an O vacancy with added N near the interface of amorphous Al2O3 on amorphous InGaZnO4, 2.5 Å into the amorphous InGaZnO4 from interface 2 / HISS (remark: one site in one model; a metastable level in HSE06; includes a wider rearrangement of the stack; the same calculation in HSE06 missed its lab check) / thermodynamic charge-state transition energy (0/-1) measured from the valence band top of amorphous InGaZnO<sub>4</sub> 1.89 eV
reaction AlH(acac)* → Al(acac)* + H* on Rh(111), acac: acetylacetonate / optB88-vdW//rev-vdW-DF2 (remark: the same calculation in rev-vdW-DF2 missed its lab check) / transition-state energy relative to the adsorbed reactant 0.10 eV
the gas-phase dissociation Mg(OMe)2 → Mg(OMe) + OCH3 / r2SCAN-D4//ωB97X-D3(BJ) (remark: not checked against measurements) / D_0 3.75 eV
aluminium arsenide (F-43m), shear displacement of 1/2[1-10] across the (111) slip plane, on the shuffle plane, slip plane stretched equibiaxially by 2% / PBEsol on r2SCAN geometries (remark: not checked against measurements) / unstable stacking fault energy γ<sub>usf</sub> with relaxation only normal to the slip plane 1090 mJ/m²